Compound & Space group & Case & Functional & Remark & Extraordinary minus ordinary refractive index & lab value \\
\hline
trigonal Br$_{2}$ClCs$_{3}$ & P$\bar{3}$m1 & - & DFT (PBEsol) & - & 0.000 & - \\
zincblende cadmium(II) telluride & F$\bar{4}$3m & 3 GPa & DFT (PBE) & - & 0.000 & - \\
tetragonal B$_{2}$GaInN$_{4}$ & I$\bar{4}$ & - & DFT (PBEsol) & - & -0.083 & - \\
Mg2TiSiO6 & R3 & - & DFT (PBEsol) & - & -0.192 & - \\
Al2InN3 & P-3m1 & - & DFT (PBEsol) & doubtful & 0.103 & - \\
cubic Cl$_{3}$IRb$_{4}$ & Pm$\bar{3}$m & - & DFT (PBEsol) & - & 0.000 & - \\
cubic Ca$_{3}$SrTe$_{4}$ & Pm$\bar{3}$m & - & DFT (PBEsol) & - & 0.000 & - \\
tetragonal GeO$_{2}$ (germanium(IV) oxide) & I4$_{1}$/amd & - & DFT (PBEsol) & - & 0.014 & GeO2 (hexagonal, P3121): size of the birefringence 0.04 \\
cubic S$_{3}$Sr$_{4}$Te & Pm$\bar{3}$m & - & DFT (PBEsol) & - & 0.000 & - \\
Li8SeS3 & Pm-3m & - & DFT (PBEsol) & - & 0.000 & - \\
cubic Li$_{3}$Na$_{5}$Te$_{4}$ & P$\bar{4}$3m & - & DFT-LDA & - & 0.000 & - \\
cubic F$_{3}$HK$_{4}$ & Pm$\bar{3}$m & - & DFT (PBEsol) & - & 0.000 & - \\
cubic B$_{4}$NP$_{3}$ & P$\bar{4}$3m & - & DFT (PBE) & - & 0.000 & - \\
tetragonal InN$_{2}$Sc & I$\bar{4}$2d & - & DFT (PBEsol) & - & 0.012 & - \\
Na4IBr3 & Pm-3m & - & DFT-LDA & - & 0.000 & - \\
cubic MgSe$_{4}$Zn$_{3}$ & P$\bar{4}$3m & - & DFT (PBEsol) & - & 0.000 & - \\